Computed values

formula & system & functional & remark & Mo 3d5/2 core-level binding energy relative to E_F (calibrated against one experimental peak) [eV] & Mo 3d5/2 chemical shift referenced to the substrate's own Mo 3d5/2 line [eV] \\
\hline
O-covered Mo(110) (0.50 ML, threefold sites, 2×1) & surface Mo atom (bonded to O and 10 Mo, and to Cl of the adsorbate; 1.1 Å below the adsorbate-free surface's top heavy atom; one of 4 alike) beside reacted TiCl4 (split into Cl2Ti (on Mo and O) and 2 × Cl (on Mo)), 0.89 nm⁻² coverage & RPBE ΔSCF on r2SCAN+rVV10 geometries & its lab check passed, but had no case like this; other products may be lower & 228.11 & 0.22 \\